Computed values

At the r2SCAN+rVV10 level, a (001)-oriented AgBr8Cs2Hg2 surface (C2/m, #12) shows a ΔE_ads(CO) with the XC functional of this run of -0.262 eV and an adsorbate bond length d(CO) of 1.124 Å.

According to r2SCAN+rVV10, a (001)-oriented Br5InSn2 surface (I4/mcm, #140) has a ΔE_ads(CO) with the XC functional of this run of -0.144 eV and an adsorbate bond length d(CO) of 1.126 Å.

At the r2SCAN+rVV10 level, a (100)-oriented Br6GdK3 surface (C2, #5) shows a ΔE_ads(CO) with the XC functional of this run of -0.277 eV.

At the r2SCAN meta-GGA level, a (001)-oriented F5HfRb surface (Cmce, #64) shows a ΔE_ads(CO) with the XC functional of this run of -0.155 eV and an adsorbate bond length d(CO) of 1.124 Å.